{"compound": "cesium lead fluoride CsPbF3", "space_group": "P4mm, tetragonal", "system": "(102) surface", "method": "r²SCAN+rVV10", "surface energy [J/m²]": 0.21}
{"compound": "Rh3Sn2Ge", "space_group": "P-62m", "system": "(0001) surface", "method": "r2SCAN", "surface energy [J/m²]": 1.36}
{"compound": "intermetallic CaPt2Be2", "space_group": "I4/mmm, tetragonal", "system": "(112) surface", "method": "r2SCAN", "surface energy [J/m²]": 1.20}
{"compound": "intermetallic LiInSn2", "space_group": "P4/mmm, tetragonal", "system": "(100) surface", "method": "r2SCAN", "surface energy [J/m²]": 0.39}
{"compound": "Zn2GeSiAs4", "space_group": "I-42m, tetragonal", "system": "(102) surface", "method": "r²SCAN+rVV10", "surface energy [J/m²]": 0.83}
{"compound": "Ba3TeO6", "space_group": "P-1", "system": "(210) surface", "method": "r2SCAN", "surface energy [J/m²]": 0.92}
{"compound": "iron cobalt boride FeCoB", "space_group": "Fmmm, orthorhombic", "system": "(001) surface", "method": "r2SCAN", "surface energy [J/m²]": 2.74}
{"compound": "K3As4OBr2Cl4F7", "space_group": "P1, triclinic", "system": "(1-10) surface", "method": "r2SCAN", "surface energy [J/m²]": 0.09}
{"compound": "NaPrFeAlO6", "space_group": "P21/m, monoclinic", "system": "(111) surface", "method": "r2SCAN", "remark": "may be polar", "surface energy [J/m²]": 1.27}
{"compound": "LaBN2", "space_group": "P21", "system": "(10-1) surface", "method": "r2SCAN", "surface energy [J/m²]": 1.07}
{"compound": "Cu2In9O2N6", "space_group": "I-4m2", "system": "(105) surface", "method": "r2SCAN", "surface energy [J/m²]": 1.04}
{"compound": "ZnGa2GeP4", "space_group": "I-4, tetragonal", "system": "(121) surface", "method": "r2SCAN", "surface energy [J/m²]": 0.94}
{"compound": "intermetallic HfZrCu", "space_group": "C2/m, monoclinic", "system": "(10-1) surface", "method": "r2SCAN", "surface energy [J/m²]": 2.12}
{"compound": "potassium lithium lutetium oxide KLiLu2O4", "space_group": "R3m, rhombohedral", "system": "(11-20) surface", "method": "r2SCAN", "surface energy [J/m²]": 1.26}
{"compound": "LiMg2SbP", "space_group": "Immm, orthorhombic", "system": "(110) surface", "method": "r²SCAN+rVV10", "surface energy [J/m²]": 0.54}
{"compound": "thallium lead bromide TlPb2Br5", "space_group": "I4/mcm, tetragonal", "system": "(101) surface", "method": "r²SCAN+rVV10", "surface energy [J/m²]": 0.28}
{"compound": "Ti2W3Re2Os", "space_group": "R-3m", "system": "(11-20) surface", "method": "r2SCAN", "surface energy [J/m²]": 3.32}
{"compound": "Mg4Hg2Si", "space_group": "P4/mmm", "system": "(112) surface", "method": "r2SCAN", "surface energy [J/m²]": 0.68}
{"compound": "Cs3Na2TlV2O8", "space_group": "Pm", "system": "(001) surface", "method": "r2SCAN", "surface energy [J/m²]": 0.34}
{"compound": "Li2BeTe2", "space_group": "I-42d", "system": "(213) surface", "method": "r2SCAN", "surface energy [J/m²]": 0.38}
{"compound": "potassium copper selenide K2Cu3Se3", "space_group": "C2/m, monoclinic", "system": "(203) surface", "method": "r²SCAN+rVV10", "surface energy [J/m²]": 0.36}
{"compound": "copper zinc gallium telluride CuZn2GaTe4", "space_group": "I-4, tetragonal", "system": "(102) surface", "method": "r2SCAN", "surface energy [J/m²]": 0.35}
{"compound": "Rb3Ge2Br7", "space_group": "P21/c, monoclinic", "system": "(001) surface", "method": "r²SCAN+rVV10", "surface energy [J/m²]": 0.22}
{"compound": "intermetallic PtInGa", "space_group": "F-43m, cubic", "system": "(211) surface", "method": "r2SCAN", "surface energy [J/m²]": 1.10}